Computed values

PBEsol predicts that Hf2Nb2TiC5 [I4mm] has a formation energy of -0.85 eV per atom.
optB88-vdW gives In2Al2NAs3 [Pm, monoclinic] (remark: doubtful: it includes the strain energy of another functional's geometry) a formation energy of -0.33 eV per atom.
PBEsol predicts that HfZr3O8 [Pm-3m] has a formation energy of -3.48 eV per atom.
PBE gives ordered In0.5Al0.5N [P-6m2, hexagonal] a formation energy of -0.26 eV per atom.
PET-OMat-S (machine-learned potential) predicts that VNbS4 [P-6m2, hexagonal] (remark: doubtful: it includes the strain energy of another functional's geometry) has a formation energy of -0.92 eV per atom.
PBE gives BiTaSe4 [Cmmm] a formation energy of -0.35 eV per atom.
PBE+U gives Gd2Ti6Fe8Ge3 [R-3m, rhombohedral] a formation energy of -0.18 eV per atom.
LDA predicts that Mg3MnTe4 [P-4m2, tetragonal] has a formation energy of -0.54 eV per atom.